* methylated amorphous SiO2 with 2.8 Si-CH3/nm² and 1.4 OH/nm² (model of SiOCH), reaction [C2H3O2]* + Ru(EtCp)(NC4H4) → EtCp* + [C2H3O2]Ru(NC4H4) (Ru(EtCp)(NC4H4) = (ethylcyclopentadienyl)(pyrrolyl)ruthenium) at a full inhibitor layer of acetic acid (bound by AcOH + OH* → C2H3O2* + H2O; 0.7 per nm²), 1.45 nm² cell, gas at 10 Pa: transition-state theory on HSE06-D3(BJ)//r2SCAN+rVV10 (remark: not checked against measurements; a higher saddle may lie on the way; from a constrained structure, not a true saddle; one patch of a glass that a learned potential made; the constraint may raise the top; the slab may have a lower form; with estimated vibrations) log10(k/s⁻¹) from the adsorbed state at 250 °C -26.5